Computed values

| crystal | symmetry | system | method | result |
|---|---|---|---|---|
| Li2ZnGeO4 | Pmn21 | - | r2SCAN+rVV10 | E_f -2.08 eV atom⁻¹ |
| RuB₂ | Pmmn, orthorhombic | Al atom occupying a Ru lattice site (Al(Ru)), 1 in every 8 substituted | LDA | N(E) within ~0.4 eV of EF 0.277 states/eV per atom |
| TaCl₄ | C2/m, monoclinic | neutral Ta self-interstitial (Taᵢ), calculated in a cell of 40 atoms | HISS | calculated max. energy gap near EF 0.920 eV; total magnetic moment per cell 1 μB; largest atomic spin magnetic moment 0.233 μB |
| Ca2Ga2O5 | Ima2 | P substituting for O (6-fold site), 1 in 20 | HSE06 | lattice parameter along the a axis 14.82 Å; length of lattice vector b 5.874 Å; length of lattice vector c 5.356 Å; mean dopant–neighbour distance over the 2 closest atoms 2.341 Å; relative change in volume per atom 6.937 % |